DFT results

At the PET-OMat-S (machine-learned potential) level, MnPt4Zn in P4/mmm, no. 123 (remark: not the ground state) shows a VRH shear modulus G of 61.71 GPa, a modulus of elasticity (Hill average) of 165.9 GPa, an elastic tensor component C11 of 296.1 GPa, an elastic tensor component C12 of 95.20 GPa, an elastic tensor component C13 of 147.5 GPa and an elastic tensor component C33 of 225.7 GPa. At the MACE-MPA-0 (machine-learned potential) level, Ni5AgIn9 in P31m, no. 157 shows a VRH shear modulus G of 37.40 GPa, a modulus of elasticity (Hill average) of 97.60 GPa, an elastic tensor component C11 of 125.6 GPa, an elastic tensor component C12 of 62.90 GPa, an elastic tensor component C13 of 51.78 GPa and an elastic tensor component C33 of 169.1 GPa.